compound & symmetry & functional & Sommerfeld coefficient with SOC [mJ/(mol K²)] \\
\hline
BaHg & Pm$\bar{3}$m, #221 & PBEsol with the coupling to phonons, with spin-orbit coupling & 4.33 \\